Relaxed structures from a DFT study of Al on Si's site next to O on N's site in Si2N2O (Cmc21)

They can include metastable forms and reference structures, such as a clean host or a free molecule. Learned potentials proposed many of the starting structures, and made any amorphous part.

A periodic cell (AlN63O33Si63, charge +1, net moment 1 μB), relaxed in HSE06:
160
Lattice="-4.4433 -8.2584 -9.7141 4.4433 8.2584 -9.7141 13.33 2.7528 0" pbc="T T T"
N 1.945 -0.674 -17.751
N 6.392 2.067 -17.758
N 11.375 2.075 -17.753
O 8.883 1.134 -17.256
O 13.319 3.897 -17.221
Si 1.565 0.832 -16.991
Si 7.312 0.824 -17.006
Si 10.452 0.82 -17.023
Si 11.743 3.591 -17.007
N 2.469 -2.072 -15.329
N 1.942 0.685 -15.318
N 6.951 0.681 -15.33
N 10.83 0.672 -15.343
N 2.5 3.434 -15.325
N 6.379 3.439 -15.331
N 11.359 3.439 -15.325
O 4.455 1.59 -14.861
O 8.865 4.363 -14.894
O 8.893 -1.149 -14.79
O -0.012 -1.145 -14.703
Si 7.317 -0.824 -14.569
Si 10.466 -0.842 -14.582
Si 2.893 1.925 -14.577
Si 6.016 1.927 -14.586
Si 11.743 1.924 -14.636
Si 7.305 4.687 -14.588
Si 10.419 4.706 -14.596
Si 1.586 -0.817 -14.549
N 2.495 -3.434 -12.898
N 6.392 -3.432 -12.895
N 1.996 -0.672 -12.895
N 6.936 -0.676 -12.899
N 10.854 -0.69 -12.898
N 11.317 2.046 -12.914
N 2.593 2.076 -12.897
N 6.386 2.082 -12.911
N 6.975 4.833 -12.904
N 10.714 4.862 -12.931
N 15.287 7.573 -12.893
O 0.008 -4.362 -12.379
O 4.451 -1.615 -12.353
O 8.879 1.157 -12.396
O 4.472 3.957 -12.373
O 13.45 3.948 -12.34
O 8.858 6.75 -12.318
Si 7.286 0.835 -12.15
Si 6.035 3.598 -12.151
Si 10.416 6.355 -12.159
Si -1.554 -4.702 -12.135
Si 1.584 -4.685 -12.142
Si 2.878 -1.933 -12.135
Si 6.023 -1.927 -12.136
Si 1.662 0.846 -12.137
Si 10.407 0.758 -12.121
Si 2.908 3.594 -12.141
Al 11.813 3.704 -12.13
Si 7.298 6.351 -12.139
N -1.944 -4.822 -10.466
N 1.957 -4.839 -10.471
N 6.927 -4.826 -10.468
N 2.456 -2.086 -10.472
N 6.413 -2.072 -10.471
N 2.025 0.675 -10.466
N 6.948 0.687 -10.477
N 10.842 0.696 -10.467
N 2.518 3.434 -10.471
N 6.417 3.432 -10.481
N 10.874 6.14 -10.488
N 6.925 6.184 -10.466
N 11.369 8.916 -10.474
N 15.279 8.936 -10.466
O 11.32 3.422 -10.368
O 4.438 -3.875 -9.964
O 8.898 -1.119 -9.965
O -0.018 -1.014 -10
O 8.888 4.339 -9.959
O 13.341 7.097 -9.951
O -0.003 -6.653 -9.95
O 4.472 1.623 -9.941
O 4.438 7.118 -9.948
Si -1.574 -6.34 -9.707
Si 1.572 -6.345 -9.715
Si 2.862 -3.585 -9.712
Si 6.012 -3.576 -9.718
Si 1.59 -0.806 -9.722
Si 7.318 -0.821 -9.718
Si 10.466 -0.839 -9.697
Si 2.903 1.933 -9.705
Si 6.039 1.935 -9.713
Si 11.756 1.898 -9.662
Si 7.302 4.682 -9.714
Si 10.415 4.719 -9.663
Si 6.009 7.434 -9.709
Si 11.772 7.419 -9.717
Si 14.916 7.422 -9.719
Si 16.196 10.185 -9.714
N 6.938 -0.672 -8.052
N -1.962 -6.182 -8.04
N 2.49 -3.435 -8.042
N 6.383 -3.426 -8.046
N 1.925 -0.685 -8.044
N 10.848 -0.672 -8.037
N 2.502 2.071 -8.038
N 6.413 2.082 -8.043
N 11.375 2.077 -8.023
N 6.942 4.829 -8.042
N 10.836 4.825 -8.026
N 11.378 7.57 -8.047
N 15.287 7.571 -8.045
O -0.001 -4.363 -7.541
O 4.432 -1.594 -7.54
O 8.891 1.145 -7.532
O 4.452 3.899 -7.525
O 13.326 3.907 -7.529
O 8.883 6.646 -7.519
Si -1.568 -4.681 -7.28
Si 1.57 -4.681 -7.291
Si 2.862 -1.924 -7.291
Si 6.005 -1.911 -7.302
Si 1.574 0.83 -7.287
Si 7.316 0.83 -7.285
Si 10.451 0.821 -7.263
Si 2.881 3.578 -7.287
Si 6.024 3.582 -7.283
Si 11.764 3.587 -7.257
Si 7.305 6.338 -7.282
Si 10.456 6.346 -7.269
N 2.481 -2.063 -5.619
N 6.389 -2.06 -5.636
N 1.944 0.684 -5.615
N 6.943 0.682 -5.616
N 10.83 0.677 -5.601
N 2.506 3.432 -5.612
N 6.394 3.432 -5.611
N 11.37 3.433 -5.601
N 10.844 6.188 -5.607
O 8.888 -1.153 -5.092
O -0.012 -1.138 -5.111
O 4.447 1.602 -5.094
O 8.882 4.38 -5.102
Si 1.559 -0.824 -4.861
Si 7.314 -0.83 -4.863
Si 2.876 1.917 -4.857
Si 6.021 1.922 -4.857
Si 7.307 4.681 -4.856
Si 10.46 -0.837 -4.846
Si 11.75 1.923 -4.845
Si 10.453 4.683 -4.847
N 1.919 -0.682 -3.186
N 6.929 -0.683 -3.191
N 2.493 2.066 -3.184
N 6.398 2.069 -3.186
N 11.378 2.071 -3.177
O 8.887 1.133 -2.663
O 13.322 3.912 -2.661
Si 1.561 0.827 -2.426
Si 7.314 0.821 -2.431
Si 10.46 0.822 -2.423
Si 11.753 3.581 -2.423
N 1.946 0.681 -0.755

A periodic cell (AlN63O33Si63), relaxed in HSE06:
160
Lattice="-4.4433 -8.2584 -9.7141 4.4433 8.2584 -9.7141 13.33 2.7528 0" pbc="T T T"
N 1.952 -0.675 -17.753
N 6.401 2.069 -17.758
N 11.377 2.074 -17.752
O 8.894 1.132 -17.251
O 13.324 3.897 -17.228
Si 1.567 0.832 -16.992
Si 7.323 0.825 -17.004
Si 10.467 0.82 -17
Si 11.748 3.581 -16.984
N 2.49 -2.066 -15.327
N 1.96 0.69 -15.325
N 6.952 0.68 -15.331
N 10.842 0.663 -15.334
N 2.504 3.436 -15.328
N 6.385 3.438 -15.329
N 11.365 3.433 -15.316
O 4.463 1.598 -14.855
O 8.869 4.371 -14.901
O 8.885 -1.16 -14.815
O 0 -1.127 -14.835
Si 1.567 -0.815 -14.569
Si 7.318 -0.828 -14.57
Si 10.459 -0.839 -14.573
Si 2.899 1.926 -14.577
Si 6.027 1.926 -14.58
Si 11.749 1.916 -14.559
Si 7.315 4.685 -14.587
Si 10.43 4.692 -14.58
N 2.482 -3.428 -12.9
N 6.387 -3.431 -12.897
N 1.957 -0.666 -12.901
N 6.925 -0.679 -12.903
N 10.812 -0.718 -12.894
N 11.396 2.006 -12.905
N 2.593 2.075 -12.899
N 6.399 2.077 -12.906
N 6.98 4.832 -12.903
N 10.715 4.872 -12.923
N 15.296 7.576 -12.896
O -0.005 -4.37 -12.379
O 4.434 -1.613 -12.361
O 8.888 1.127 -12.377
O 4.479 3.949 -12.372
O 13.431 4.025 -12.308
O 8.864 6.759 -12.313
Si 10.468 0.811 -12.167
Si 6.045 3.591 -12.151
Al 11.793 3.625 -12.189
Si 10.429 6.35 -12.162
Si -1.577 -4.694 -12.144
Si 1.57 -4.679 -12.144
Si 2.856 -1.92 -12.144
Si 6.01 -1.923 -12.139
Si 7.314 0.826 -12.147
Si 1.626 0.861 -12.141
Si 2.911 3.59 -12.144
Si 7.309 6.35 -12.138
N -1.949 -4.824 -10.468
N 1.951 -4.834 -10.473
N 6.925 -4.826 -10.469
N 2.452 -2.082 -10.476
N 6.398 -2.073 -10.471
N 2.025 0.675 -10.472
N 6.944 0.679 -10.475
N 10.831 0.693 -10.47
N 2.518 3.436 -10.473
N 6.422 3.43 -10.479
N 6.926 6.182 -10.466
N 10.87 6.154 -10.484
N 11.374 8.925 -10.474
N 15.286 8.937 -10.468
O 11.319 3.419 -10.375
O 4.435 -3.878 -9.958
O -0.018 -1.015 -9.981
O 8.894 4.344 -9.955
O 13.343 7.108 -9.951
O -0.002 -6.653 -9.945
O 8.889 -1.142 -9.948
O 4.471 1.628 -9.94
O 4.441 7.122 -9.948
Si -1.576 -6.334 -9.712
Si 1.573 -6.341 -9.714
Si 2.859 -3.581 -9.716
Si 6.011 -3.578 -9.712
Si 1.585 -0.802 -9.723
Si 7.314 -0.827 -9.717
Si 10.459 -0.828 -9.713
Si 2.9 1.933 -9.709
Si 6.041 1.93 -9.715
Si 11.745 1.894 -9.681
Si 7.309 4.681 -9.713
Si 10.431 4.715 -9.681
Si 6.013 7.433 -9.708
Si 11.772 7.424 -9.718
Si 14.919 7.426 -9.717
Si 16.197 10.187 -9.708
N -1.96 -6.183 -8.043
N 2.486 -3.433 -8.045
N 6.39 -3.433 -8.043
N 1.934 -0.683 -8.045
N 6.931 -0.675 -8.049
N 10.847 -0.674 -8.044
N 2.501 2.071 -8.041
N 6.414 2.08 -8.044
N 11.374 2.077 -8.031
N 6.942 4.828 -8.042
N 10.845 4.826 -8.035
N 11.382 7.573 -8.047
N 15.292 7.573 -8.045
O 0.001 -4.367 -7.538
O 4.435 -1.602 -7.537
O 8.889 1.141 -7.529
O 4.451 3.893 -7.524
O 13.329 3.902 -7.524
O 8.888 6.641 -7.532
Si -1.57 -4.68 -7.286
Si 1.573 -4.682 -7.289
Si 2.864 -1.925 -7.291
Si 6.01 -1.922 -7.294
Si 1.578 0.829 -7.287
Si 7.314 0.826 -7.285
Si 10.454 0.819 -7.273
Si 2.878 3.578 -7.282
Si 6.023 3.581 -7.284
Si 11.763 3.583 -7.266
Si 7.31 6.338 -7.282
Si 10.461 6.343 -7.277
N 2.478 -2.067 -5.62
N 6.392 -2.064 -5.631
N 1.949 0.678 -5.615
N 6.944 0.682 -5.615
N 10.832 0.679 -5.607
N 2.497 3.424 -5.613
N 6.395 3.434 -5.613
N 11.37 3.434 -5.607
N 10.835 6.187 -5.611
O -0.012 -1.137 -5.111
O 8.89 -1.147 -5.09
O 4.449 1.603 -5.096
O 8.88 4.367 -5.095
Si 1.561 -0.827 -4.861
Si 7.313 -0.833 -4.86
Si 2.875 1.917 -4.856
Si 6.022 1.924 -4.858
Si 11.749 1.925 -4.85
Si 7.306 4.685 -4.856
Si 10.451 4.682 -4.85
Si 10.463 -0.835 -4.85
N 1.919 -0.688 -3.185
N 6.932 -0.672 -3.19
N 2.499 2.055 -3.184
N 6.4 2.076 -3.187
N 11.378 2.074 -3.181
O 8.891 1.138 -2.661
O 13.322 3.907 -2.66
Si 1.564 0.823 -2.428
Si 7.315 0.827 -2.432
Si 10.464 0.823 -2.424
Si 11.75 3.583 -2.424
N 1.95 0.679 -0.757

A periodic cell (AlN63O33Si63, charge +1, net moment 1 μB), relaxed in DD-r2SCAN (31.1% exact exchange):
160
Lattice="-4.4162 -8.2106 -9.6588 4.4162 8.2106 -9.6588 13.2486 2.7369 0" pbc="T T T"
N 6.349 2.052 -17.655
N 1.927 -0.673 -17.647
N 11.311 2.06 -17.648
O 8.829 1.128 -17.161
O 13.236 3.877 -17.124
Si 1.554 0.827 -16.893
Si 7.268 0.819 -16.909
Si 10.387 0.814 -16.925
Si 11.67 3.571 -16.91
N 10.758 0.668 -15.253
N 2.461 -2.059 -15.238
N 1.924 0.683 -15.228
N 6.914 0.678 -15.241
N 2.492 3.415 -15.235
N 6.333 3.42 -15.241
N 11.293 3.42 -15.235
O 4.428 1.576 -14.779
O 8.809 4.335 -14.818
O 8.839 -1.146 -14.713
O -0.011 -1.142 -14.619
Si 11.676 1.911 -14.562
Si 1.577 -0.814 -14.464
Si 7.274 -0.821 -14.486
Si 10.401 -0.84 -14.497
Si 2.877 1.912 -14.493
Si 5.979 1.914 -14.503
Si 7.261 4.658 -14.506
Si 10.352 4.678 -14.51
N 10.631 4.829 -12.853
N 2.485 -3.417 -12.821
N 6.349 -3.414 -12.819
N 1.978 -0.671 -12.818
N 6.903 -0.674 -12.823
N 10.778 -0.694 -12.821
N 11.258 2.031 -12.835
N 2.582 2.062 -12.821
N 6.342 2.067 -12.835
N 6.94 4.802 -12.829
N 15.189 7.526 -12.816
O 0.007 -4.335 -12.311
O 4.425 -1.603 -12.286
O 8.828 1.161 -12.331
O 4.446 3.936 -12.307
O 13.366 3.927 -12.269
O 8.803 6.719 -12.247
Si -1.544 -4.677 -12.066
Si 1.573 -4.658 -12.072
Si 2.862 -1.922 -12.065
Si 5.987 -1.915 -12.067
Si 1.652 0.841 -12.067
Si 7.246 0.831 -12.081
Si 2.893 3.573 -12.072
Si 5.999 3.577 -12.081
Al 11.74 3.697 -12.053
Si 7.255 6.314 -12.069
Si 10.351 6.319 -12.09
Si 10.338 0.743 -12.046
N -1.926 -4.795 -10.403
N 1.939 -4.811 -10.409
N 6.89 -4.797 -10.405
N 2.445 -2.072 -10.41
N 6.368 -2.058 -10.409
N 2.009 0.673 -10.404
N 6.916 0.685 -10.416
N 10.772 0.69 -10.404
N 2.51 3.416 -10.408
N 6.372 3.413 -10.42
N 6.887 6.149 -10.404
N 10.805 6.103 -10.427
N 11.305 8.864 -10.412
N 15.18 8.885 -10.403
O 11.251 3.401 -10.306
O -0.003 -6.621 -9.894
O 4.41 -3.854 -9.911
O 8.845 -1.118 -9.911
O -0.02 -1.006 -9.95
O 4.447 1.608 -9.887
O 8.833 4.311 -9.904
O 4.411 7.074 -9.893
O 13.26 7.052 -9.897
Si -1.563 -6.306 -9.651
Si 1.562 -6.311 -9.659
Si 2.845 -3.566 -9.657
Si 5.974 -3.556 -9.663
Si 1.579 -0.802 -9.667
Si 7.275 -0.818 -9.663
Si 6.003 1.921 -9.657
Si 7.258 4.653 -9.657
Si 5.971 7.389 -9.652
Si 11.702 7.374 -9.661
Si 14.825 7.377 -9.663
Si 16.097 10.124 -9.657
Si 10.402 -0.839 -9.639
Si 2.888 1.92 -9.649
Si 11.683 1.887 -9.607
Si 10.349 4.689 -9.608
N -1.945 -6.15 -7.991
N 2.48 -3.418 -7.994
N 6.337 -3.409 -7.998
N 1.906 -0.684 -7.996
N 6.901 -0.671 -8.004
N 10.777 -0.672 -7.988
N 2.493 2.056 -7.99
N 6.37 2.067 -7.996
N 11.311 2.062 -7.976
N 6.904 4.798 -7.993
N 10.764 4.794 -7.978
N 11.314 7.523 -8
N 15.189 7.524 -7.996
O -0.001 -4.338 -7.502
O 4.404 -1.581 -7.5
O 8.837 1.139 -7.493
O 4.425 3.878 -7.485
O 13.244 3.886 -7.49
O 8.829 6.609 -7.48
Si 5.967 -1.899 -7.259
Si -1.557 -4.655 -7.237
Si 1.56 -4.654 -7.249
Si 2.844 -1.913 -7.249
Si 1.563 0.825 -7.245
Si 7.273 0.825 -7.243
Si 10.386 0.816 -7.221
Si 2.865 3.557 -7.243
Si 5.986 3.561 -7.24
Si 11.692 3.566 -7.215
Si 7.261 6.301 -7.24
Si 10.391 6.309 -7.227
N 2.47 -2.05 -5.586
N 6.344 -2.047 -5.601
N 1.926 0.681 -5.581
N 6.908 0.679 -5.581
N 10.758 0.675 -5.566
N 2.497 3.412 -5.576
N 6.35 3.413 -5.577
N 11.307 3.415 -5.567
N 10.771 6.153 -5.573
O 8.834 -1.151 -5.066
O -0.013 -1.136 -5.085
O 4.421 1.588 -5.07
O 8.828 4.35 -5.075
Si 1.547 -0.822 -4.833
Si 7.271 -0.827 -4.834
Si 10.395 -0.834 -4.817
Si 2.86 1.903 -4.829
Si 5.983 1.909 -4.829
Si 11.679 1.91 -4.816
Si 7.263 4.651 -4.827
Si 10.388 4.654 -4.819
N 1.901 -0.682 -3.165
N 6.894 -0.682 -3.171
N 2.485 2.048 -3.163
N 6.352 2.053 -3.165
N 11.314 2.057 -3.156
O 8.832 1.129 -2.65
O 13.241 3.891 -2.648
Si 1.551 0.821 -2.411
Si 7.27 0.815 -2.417
Si 10.395 0.817 -2.409
Si 11.682 3.56 -2.408
N 1.929 0.677 -0.748

A periodic cell (AlN63O33Si63), relaxed in DD-r2SCAN (31.1% exact exchange):
160
Lattice="-4.4162 -8.2106 -9.6588 4.4162 8.2106 -9.6588 13.2486 2.7369 0" pbc="T T T"
N 6.356 2.054 -17.655
N 1.935 -0.673 -17.65
N 11.312 2.06 -17.649
O 8.839 1.126 -17.156
O 13.241 3.877 -17.132
Si 1.556 0.828 -16.894
Si 7.279 0.82 -16.906
Si 10.402 0.816 -16.902
Si 11.677 3.56 -16.887
N 2.48 -2.052 -15.237
N 1.942 0.688 -15.235
N 6.915 0.677 -15.241
N 10.77 0.661 -15.244
N 2.494 3.418 -15.239
N 6.34 3.42 -15.24
N 11.3 3.414 -15.226
O 0 -1.123 -14.754
O 4.436 1.586 -14.773
O 8.814 4.343 -14.82
O 8.83 -1.156 -14.733
Si 1.556 -0.811 -14.485
Si 7.274 -0.825 -14.486
Si 10.394 -0.835 -14.489
Si 2.882 1.914 -14.494
Si 5.989 1.913 -14.497
Si 11.679 1.903 -14.475
Si 7.271 4.657 -14.504
Si 10.364 4.663 -14.496
N 2.471 -3.411 -12.824
N 6.342 -3.413 -12.821
N 1.937 -0.664 -12.825
N 6.888 -0.678 -12.827
N 10.741 -0.716 -12.818
N 11.334 1.991 -12.828
N 2.582 2.061 -12.823
N 6.354 2.063 -12.831
N 6.944 4.802 -12.828
N 10.641 4.84 -12.846
N 15.197 7.53 -12.821
O -0.005 -4.343 -12.312
O 4.406 -1.601 -12.293
O 8.833 1.122 -12.31
O 4.452 3.929 -12.304
O 13.348 4.007 -12.237
O 8.81 6.723 -12.244
Si -1.567 -4.667 -12.074
Si 1.559 -4.653 -12.074
Si 2.837 -1.908 -12.074
Si 5.971 -1.912 -12.069
Si 7.271 0.822 -12.078
Si 10.404 0.807 -12.097
Si 1.615 0.857 -12.07
Si 2.894 3.57 -12.074
Si 6.007 3.571 -12.081
Al 11.72 3.605 -12.117
Si 7.265 6.314 -12.068
Si 10.364 6.314 -12.092
N -1.932 -4.795 -10.406
N 1.934 -4.806 -10.411
N 6.887 -4.797 -10.407
N 2.44 -2.068 -10.414
N 6.353 -2.059 -10.409
N 2.008 0.673 -10.41
N 6.907 0.677 -10.413
N 10.759 0.691 -10.407
N 2.508 3.418 -10.411
N 6.378 3.412 -10.417
N 6.888 6.148 -10.404
N 10.799 6.119 -10.421
N 11.309 8.874 -10.412
N 15.188 8.887 -10.406
O 11.251 3.4 -10.315
O -0.002 -6.617 -9.89
O 4.407 -3.857 -9.904
O 8.834 -1.139 -9.894
O -0.019 -1.007 -9.928
O 4.445 1.615 -9.886
O 8.839 4.317 -9.901
O 4.413 7.079 -9.894
O 13.262 7.065 -9.896
Si -1.565 -6.299 -9.656
Si 1.563 -6.306 -9.658
Si 2.841 -3.561 -9.661
Si 5.973 -3.558 -9.656
Si 1.573 -0.798 -9.667
Si 7.27 -0.823 -9.66
Si 10.394 -0.825 -9.657
Si 2.884 1.921 -9.653
Si 6.004 1.918 -9.659
Si 7.266 4.653 -9.657
Si 5.975 7.389 -9.652
Si 11.701 7.379 -9.662
Si 14.827 7.382 -9.66
Si 16.098 10.128 -9.652
Si 11.672 1.884 -9.628
Si 10.366 4.685 -9.626
N -1.944 -6.149 -7.995
N 2.475 -3.416 -7.997
N 6.345 -3.415 -7.994
N 1.916 -0.681 -7.997
N 6.894 -0.674 -8.001
N 10.775 -0.672 -7.996
N 2.491 2.057 -7.992
N 6.37 2.066 -7.995
N 11.308 2.063 -7.985
N 6.905 4.797 -7.993
N 10.773 4.795 -7.988
N 11.318 7.527 -7.999
N 15.193 7.527 -7.997
O 0 -4.341 -7.499
O 4.407 -1.591 -7.496
O 8.835 1.136 -7.489
O 4.424 3.872 -7.484
O 13.247 3.881 -7.485
O 8.834 6.605 -7.492
Si 5.972 -1.91 -7.251
Si -1.56 -4.653 -7.244
Si 1.562 -4.655 -7.246
Si 2.846 -1.914 -7.249
Si 1.567 0.825 -7.245
Si 7.27 0.821 -7.243
Si 10.389 0.815 -7.231
Si 2.861 3.558 -7.24
Si 5.986 3.56 -7.242
Si 11.692 3.562 -7.224
Si 7.266 6.302 -7.239
Si 10.396 6.306 -7.235
N 2.468 -2.053 -5.586
N 6.348 -2.051 -5.596
N 1.932 0.676 -5.581
N 6.907 0.679 -5.58
N 10.761 0.676 -5.573
N 2.487 3.406 -5.578
N 6.35 3.416 -5.578
N 11.305 3.416 -5.573
N 10.763 6.152 -5.577
O -0.012 -1.133 -5.085
O 8.836 -1.143 -5.065
O 4.421 1.59 -5.07
O 8.826 4.339 -5.068
Si 1.55 -0.823 -4.832
Si 7.269 -0.829 -4.831
Si 10.398 -0.832 -4.822
Si 2.858 1.905 -4.828
Si 5.984 1.911 -4.829
Si 11.678 1.912 -4.822
Si 7.262 4.656 -4.827
Si 10.386 4.654 -4.822
N 1.901 -0.687 -3.165
N 6.895 -0.671 -3.169
N 2.488 2.04 -3.163
N 6.355 2.061 -3.166
N 11.313 2.06 -3.161
O 8.836 1.133 -2.648
O 13.24 3.887 -2.647
Si 1.553 0.819 -2.413
Si 7.271 0.821 -2.418
Si 10.399 0.818 -2.41
Si 11.679 3.563 -2.409
N 1.933 0.676 -0.751

A periodic cell (AlN63O33Si63), relaxed in r2SCAN:
160
Lattice="-4.4423 -8.2515 -9.7119 4.4423 8.2515 -9.7119 13.327 2.7505 0" pbc="T T T"
N 1.938 -0.678 -17.743
N 6.386 2.063 -17.748
N 11.387 2.068 -17.742
O 8.892 1.15 -17.259
O 13.32 3.913 -17.234
Si 1.563 0.834 -16.986
Si 7.324 0.827 -16.998
Si 10.462 0.821 -16.994
Si 11.748 3.58 -16.978
N 2.503 -2.06 -15.317
N 1.947 0.693 -15.315
N 6.964 0.683 -15.322
N 10.826 0.666 -15.324
N 2.517 3.437 -15.319
N 6.37 3.439 -15.32
N 11.374 3.433 -15.306
O 4.463 1.576 -14.863
O 8.866 4.346 -14.909
O 8.883 -1.18 -14.823
O 0 -1.146 -14.845
Si 1.563 -0.817 -14.563
Si 7.319 -0.83 -14.565
Si 10.453 -0.841 -14.567
Si 2.902 1.922 -14.572
Si 6.023 1.922 -14.575
Si 11.75 1.911 -14.553
Si 7.316 4.678 -14.582
Si 10.424 4.684 -14.574
N 2.493 -3.43 -12.892
N 6.372 -3.432 -12.888
N 1.94 -0.669 -12.892
N 6.937 -0.683 -12.894
N 10.796 -0.722 -12.885
N 11.41 1.999 -12.895
N 2.606 2.068 -12.89
N 6.385 2.071 -12.898
N 6.992 4.824 -12.895
N 10.697 4.861 -12.914
N 15.279 7.565 -12.888
O -0.006 -4.347 -12.388
O 4.432 -1.591 -12.37
O 8.886 1.147 -12.387
O 4.478 3.966 -12.38
O 13.427 4.046 -12.314
O 8.862 6.775 -12.32
Si 10.464 0.813 -12.163
Al 11.792 3.625 -12.184
Si 10.423 6.346 -12.158
Si -1.575 -4.688 -12.14
Si 1.567 -4.674 -12.139
Si 2.856 -1.916 -12.14
Si 6.005 -1.919 -12.134
Si 7.316 0.828 -12.143
Si 1.621 0.864 -12.136
Si 2.913 3.589 -12.139
Si 6.041 3.591 -12.146
Si 7.31 6.347 -12.134
N -1.937 -4.817 -10.461
N 1.938 -4.827 -10.465
N 6.936 -4.818 -10.461
N 2.464 -2.076 -10.468
N 6.383 -2.067 -10.463
N 2.011 0.679 -10.464
N 6.956 0.683 -10.467
N 10.815 0.695 -10.462
N 2.53 3.437 -10.465
N 6.407 3.431 -10.471
N 6.937 6.18 -10.458
N 10.856 6.152 -10.476
N 11.384 8.92 -10.466
N 15.27 8.934 -10.461
O 11.327 3.419 -10.37
O -0.002 -6.668 -9.954
O 4.434 -3.895 -9.967
O 8.886 -1.163 -9.958
O -0.019 -1.03 -9.991
O 8.891 4.321 -9.963
O 4.439 7.096 -9.957
O 13.341 7.082 -9.96
O 4.471 1.604 -9.95
Si -1.573 -6.332 -9.708
Si 1.57 -6.339 -9.71
Si 2.861 -3.581 -9.712
Si 6.007 -3.578 -9.707
Si 1.582 -0.804 -9.719
Si 7.315 -0.829 -9.712
Si 10.453 -0.831 -9.709
Si 2.902 1.928 -9.705
Si 6.038 1.925 -9.711
Si 11.744 1.889 -9.678
Si 7.31 4.674 -9.709
Si 10.424 4.708 -9.676
Si 6.008 7.424 -9.704
Si 11.773 7.414 -9.714
Si 14.914 7.417 -9.712
Si 16.195 10.176 -9.704
N -1.947 -6.182 -8.036
N 2.498 -3.435 -8.038
N 6.376 -3.434 -8.035
N 1.921 -0.687 -8.038
N 6.942 -0.679 -8.041
N 10.83 -0.678 -8.036
N 2.513 2.065 -8.033
N 6.399 2.074 -8.036
N 11.383 2.07 -8.024
N 6.953 4.819 -8.034
N 10.829 4.817 -8.028
N 11.393 7.563 -8.04
N 15.275 7.562 -8.038
O 0 -4.344 -7.548
O 4.434 -1.582 -7.546
O 8.887 1.16 -7.538
O 4.45 3.91 -7.534
O 13.326 3.917 -7.536
O 8.886 6.656 -7.541
Si -1.568 -4.674 -7.283
Si 1.569 -4.676 -7.285
Si 2.866 -1.921 -7.287
Si 6.006 -1.918 -7.29
Si 1.574 0.831 -7.284
Si 7.315 0.827 -7.282
Si 10.448 0.821 -7.269
Si 2.88 3.578 -7.278
Si 6.019 3.58 -7.28
Si 11.763 3.582 -7.263
Si 7.311 6.335 -7.278
Si 10.455 6.34 -7.274
N 2.491 -2.061 -5.613
N 6.377 -2.059 -5.624
N 1.935 0.682 -5.609
N 6.955 0.685 -5.608
N 10.816 0.681 -5.6
N 2.509 3.425 -5.605
N 6.38 3.435 -5.606
N 11.381 3.435 -5.6
N 10.819 6.185 -5.604
O -0.012 -1.157 -5.121
O 8.888 -1.166 -5.101
O 4.447 1.581 -5.107
O 8.878 4.343 -5.105
Si 1.557 -0.829 -4.858
Si 7.314 -0.836 -4.857
Si 2.877 1.913 -4.853
Si 6.017 1.919 -4.855
Si 7.307 4.678 -4.853
Si 10.458 -0.838 -4.847
Si 11.749 1.92 -4.847
Si 10.445 4.675 -4.847
N 1.905 -0.692 -3.179
N 6.943 -0.677 -3.183
N 2.511 2.048 -3.178
N 6.385 2.069 -3.18
N 11.388 2.068 -3.175
O 8.888 1.156 -2.672
O 13.319 3.924 -2.671
Si 1.56 0.825 -2.425
Si 7.316 0.827 -2.43
Si 10.459 0.824 -2.422
Si 11.75 3.582 -2.422
N 1.936 0.681 -0.751
